First-principles data

Task: estimate the rev-vdW-DF2 result for the band of the antisymmetric C-H stretch of CH3 bonded to N (the lower in wavenumber of 2 such; 6 modes per cell) at the reacting site after the step Hf-O-H* + Hf(NMe2)4 → Hf-O-Hf(NMe2)3* + HNMe2 (earlier: HfCl4 binds at O-H and loses Cl as HCl, then H2O replaces the grafted group's Cl with OH, releasing HCl (three times)) on (101)-oriented alpha-cristobalite SiO2 with 4.9 Q3 Si-OH surface sites per nm² (computational cell 1.6 nm² in area) (remark: not checked against measurements; the product may have lower forms).
Answer: absolute IR intensity A per cell (E-field perpendicular to the surface) 61 km/mol